Computed values

α-quartz SiO2(10-10) with 7.6 vicinal silanols per nm², etch step (*O)3SiF + HF(g) + HF(g) → (*O)2SiF2 + *OH + HF(g) (HF breaking the Si-O back bond, with a second HF as the proton's relay), 1.31 nm² supercell by RPBE//r²SCAN+rVV10 (remark: not checked against measurements; a better way to the gas may need less; the reference surface relaxed to a lower form) -> E_des of the gaseous product -0.01 eV